* Y₃Pd₂Ga in #123, point defect La_Y (8-fold site), substituted fraction x = 1/12: DFT (r2SCAN) a-axis lattice constant 3.518 Å, c lattice constant 10.76 Å, mean distance between the dopant and its 8 nearest neighbours 3.151 Å, relative change in volume per atom 1.259 %
* rutile HfO₂ (001), slab thickness = 9.6 Å: DFT (r2SCAN) valence band maximum below the vacuum level 6.24 eV